First-principles data

A surface Ta atom (bonded to 10 Ta, and to 2 C and Mo of the adsorbate; level with the adsorbate-free surface's top heavy atom; one of 2 alike) beside intact adsorbed Mo(CO)6 on pristine Ta(110) (adsorbate coverage of 0.81 per nm²) was studied in RPBE ΔSCF on r2SCAN+rVV10 geometries (remark: its lab check passed, but had no case like this), where its EB(Ta 4f7/2) (EF = 0, calibrated to one experimental line) equals 22.13 eV and its Ta 4f7/2 chemical shift referenced to the substrate's own Ta 4f7/2 line equals 0.56 eV.
Within PBEsol ΔSCF on r2SCAN+rVV10 geometries, a Ta atom (in C6H20N4Ta; bonded to 4 N, and to O of the surface) of the adsorbed product of the step O-Ta(NMe2)4* + NH3 → O-Ta(NH2)(NMe2)3* + HNMe2 (earlier: Ta(NMe2)5 binds at O-H and loses NMe2 as HNMe2) on α-cristobalite SiO2(101) with 4.9 single silanols per nm² (coverage 0.61 per nm²) (remark: its lab check passed, but had no case like this; its calibration, in a metal, may not carry over; the product may have lower forms; less sure for a transition metal in a compound) is found to have a Ta 4f7/2 binding energy (referenced to the vacuum level of the adsorbate-free surface, calibrated to one measured line) of 30.16 eV.
A Ta atom (bonded to 5 Cl, and to O of the surface) of intact adsorbed TaCl5 on bare m-ZrO2(-111) surface (adsorbate coverage of 0.75 per nm²) was studied in r2SCAN ΔSCF on r2SCAN+rVV10 geometries (remark: its lab check passed, but had no case like this; its calibration, in a metal, may not carry over; less sure for a transition metal in a compound), where its Ta 4f7/2 binding energy (referenced to the vacuum level of the adsorbate-free surface, calibrated to one measured line) equals 31.94 eV.
A surface Ta atom (bonded to 5 O, and to N of the adsorbate; 3.8 Å below the adsorbate-free surface's top heavy atom) beside intact adsorbed aniline on amorphous Ta2O5 with 4.7 OH per nm² (coverage 0.79 per nm²) was studied in PBEsol ΔSCF on r2SCAN+rVV10 geometries (remark: its lab check passed, but had no case like this; one small patch, and a learned potential made the glass; the surface is metastable, as it has a lower form; its calibration, in a metal, may not carry over; less sure for a transition metal in a compound), where its Ta 4f7/2 binding energy (referenced to the vacuum level of the adsorbate-free surface, calibrated to one measured line) equals 30.19 eV.
A surface Ta atom (bonded to H and 3 N, and to C of the adsorbate; level with the adsorbate-free surface's top heavy atom) beside reacted SiMe3(NMe2) (split into C4H12NSi (on Ta), CH2 (on Ta) and H (on Ta)) on bare θ-TaN(0001), ending in Ta (coverage 1.12 per nm²) was studied in r2SCAN ΔSCF on r2SCAN+rVV10 geometries (remark: its lab check passed, but had no case like this; the surface is metastable, as it has a lower form; its calibration, in a metal, may not carry over; other products may be lower), where its EB(Ta 4f7/2) (EF = 0, calibrated to one experimental line) equals 22.82 eV.
A Ta atom (bonded to 5 Cl, and to N of the surface) of intact adsorbed TaCl5 on clean (0001) surface of β-Si3N4 (adsorbate coverage of 0.67 per nm²) was studied in PBEsol ΔSCF on r2SCAN+rVV10 geometries (remark: its lab check passed, but had no case like this; the surface is metastable, as it has a lower form; partly dissociated, with a bond stretched by over 18%; its calibration, in a metal, may not carry over; less sure, as electrons probably drifted into a level that the hole pulls down; less sure for a transition metal in a compound), where its Ta 4f7/2 binding energy (referenced to the vacuum level of the adsorbate-free surface, calibrated to one measured line) equals 31.60 eV.
Within HSE06 ΔSCF on r2SCAN+rVV10 geometries, a Ta atom (in Cl4Ta; bonded to 4 Cl, and to 2 O of the surface) of reacted TaCl5 (split into Cl4Ta (on Hf and O) and Cl (on Hf)) on bare m-HfO2(001) surface (adsorbate coverage of 0.95 per nm²) (remark: its lab check passed, but had no case like this; the surface is metastable, as it has a lower form; its calibration, in a metal, may not carry over; other products may be lower; less sure for a transition metal in a compound) is found to have a Ta 4f7/2 binding energy (referenced to the vacuum level of the adsorbate-free surface, calibrated to one measured line) of 32.37 eV.